Simulation summary

| compound | symmetry | method | elastic stiffness c44 [GPa] | isotropic Poisson ratio (VRH) | theoretical Vickers hardness (H<sub>v</sub>, empirical model) [GPa] | longitudinal wave speed c<sub>L</sub> in a polycrystal [km/s] | shear sound speed (polycrystalline) [km/s] | Debye temperature from elastic constants [K] |
|---|---|---|---|---|---|---|---|---|
| In2NP | P-4m2 | LDA | 45.72 | 0.330 | 5.651 | 5.040 | 2.541 | 314.2 |